crystal, case, method, remark, log10 of the uptake rate on Cu(111) over that on SiOCH (250 °C), log10 of the uptake rate on Cu(111) over that on SiOCH (350 °C)
"clean Cu(111) vs. methylated amorphous SiO2 as a proxy for SiOCH, with Si-CH3 and OH densities of 2.8 and 1.4 nm⁻²", "initial uptake of (2,4-dimethylpentadienyl)(ethylcyclopentadienyl)ruthenium after the inhibitor bis(dimethylamino)dimethylsilane (100 Pa; a layer with a one-molecule gap in each cell wherever it stays, which leaves SiOCH with none), precursor partial pressure 10 Pa", transition-state theory on rev-vdW-DF2//r2SCAN+rVV10 (no better than guessing on published processes), "this method missed its lab check on sticking probabilities; first steps on ideal surfaces, not a film's selectivity; one patch of a glass that a learned potential made; the slab may have a lower form; this approach missed its lab check on selectivity; uptake on Cu(111) may be too high; uptake on SiOCH may be too low", 3.9, 3.1